Within r²SCAN+rVV10, the reaction SiH4(g) → SiH3* + H* (dissociative adsorption) at two neighbouring rebonded atoms at a step's foot (bare Ge and bare Ge) on Si(001)-(2×1) with SB steps having rebonded edges and H passivation away from the reaction site (surface cell area 4.73 nm²) is found to have a R(Si-Ge) in the transition-state geometry, new bond of 3.03 Å, a R(H-Ge) in the transition-state geometry, new bond of 1.96 Å, a TS bond length of the Si–H bond that is cleaved of 1.59 Å and a lower bound on the size of the imaginary frequency along the reaction coordinate at the TS of 82 cm^-1.